Compound	Symmetry	Case	Theory	Remark	Result
the CsCl-type NiAl(110) / 3 atomic planes of Ta-terminated rock-salt TaN(111) / CsCl-type NiAl(110) junction	-	listed from the bottom up, matched at 8:11:8 surface cells, strained by up to 2.4%, each crystal's close-packed rows turned from the last one's by 8° then 8°	r²SCAN	an idealized interface	interlayer separation d (lower NiAl/TaN) 2.28 angstrom; d_min(Al-N) between the bottom NiAl and the TaN 3.55 angstrom; d_min(Al-Ta) between the bottom NiAl and the TaN 2.65 angstrom; d_min(Ni-N) between the bottom NiAl and the TaN 3.48 angstrom; d_min(Ni-Ta) between the bottom NiAl and the TaN 2.45 angstrom
reactant-complex minimum on the gas-phase potential energy surface for Si(CH3)3(OCH3) + Si(OOH)(OSiH3)3 → Si(CH3)3(OOSi(OSiH3)3) + CH3OH	-	singlet; second reactant: a molecular model of a hydroperoxide; surface modeled: silica	PBE0-D3(BJ)//ωB97X-D3(BJ)	not checked against measurements	enthalpy relative to the separated reactants at 298 K -47.7 kJ mol⁻¹
diamond cubic Si	Fd-3m	carbon–platinum defect pair (C_Si–Pt_Si), charge -1, spin 1/2, about Cs symmetry, nucleus: C with 3 Si at 1.93 Å and 1 Pt at 2.19 Å, part of the defect, 2.19 Å from the atom with the most spin	PBEsol on HSE06 geometries	-	carbon-13 contact hyperfine coupling -2.62 MHz; axial component b of the carbon-13 hyperfine tensor (A∥ = a + 2b) 1.40 MHz; net unpaired spin inside the atomic Voronoi polyhedron 0.018 electrons
H2O2 adsorbed on the bare (0001) facet of Co	-	molecular adsorption, coverage 1.19 nm⁻²	rev-vdW-DF2	at best metastable, as a reacted form is lower in r2SCAN+rVV10	min. d(O–Co), adsorbate O to surface Co 2.10 angstrom
hexagonal Ti5Si3	-	-	r²SCAN + Boltzmann transport	this method missed its lab check	ρa(373 K), phonon-limited 81.2 μΩ cm; ρc(373 K), phonon-limited 40.2 μΩ cm; ρph,avg at 373 K (average over directions) 60.6 μΩ cm
reaction RhH(CO)(g) → RhH(g) + CO(g)	-	-	CCSD(T)//ωB97X-D3(BJ)	not checked against measurements; some of this molecule's thresholds have a large triples correction	ΔE_diss(0 K) 2.14 eV
Rh lattice-matched in-plane to an Ag(111) substrate	-	-	r²SCAN+rVV10 in VASP	this method missed its lab check on wetting	per-atom atomization energy of the first adsorbed monolayer, to free atoms and the bare substrate 4.75 eV; energy per atom to bury the first monolayer beneath the top substrate layer -0.39 eV
initially clean amorphous Al2O3 with 0.9 O atoms per nm² each replaced by 2 F	-	in-plane supercell area: 1.11 nm2	r²SCAN+rVV10	a rebuilt layer, which a real surface needn't reach; one patch of a glass that a learned potential made; the slab may be too thin	HOMO level of the slab's upper half relative to vacuum -7.07 eV; conduction band edge of the slab's upper half on the absolute (vacuum) scale -2.68 eV